Simulation summary

η-Nb₃Fe₃N by r2SCAN meta-GGA → V/N 13.4 Å^3/atom